DFT results

Crystal	Symmetry	Case	Method	Remark	Volume [A^3/atom]
Fe9PtPd2	Cmmm, orthorhombic	-	PET-OMat-S (machine-learned potential)	-	13
HfSSe	P2/m, monoclinic	+1.5% isotropic strain within the (100) plane	MACE-MPA-0+D3(BJ) (machine-learned potential)	-	23
InGa2N3	P3m1	-	DFT-LDA	-	12
Ba2YPaO6	Fm-3m, cubic	-	PET-MAD-S 1.6 (machine-learned potential)	-	17
SnCd2Se2Te	P3m1, trigonal	-	rev-vdW-DF2	-	26
Sr2ZrSnO6	Pmm2	-	rigid-ion Morse (force field)	doubtful	14
LiBiO3	R-3c, rhombohedral	-	SevenNet-0+D3(BJ) (machine-learned potential)	-	12
zinc-blende GeC	-	+2.4% strain applied along the [111] axis	GFN1-xTB (tight binding)	-	13